Calculated properties

| formula | space group | theory | shear modulus of elasticity [GPa] | elastic modulus (E) [GPa] | experimental value |
|---|---|---|---|---|---|
| TiSi | Cmcm, no. 63 | r2SCAN meta-GGA | 99 | 244 | TiSi (Pnma): Young's modulus = 214.84 GPa |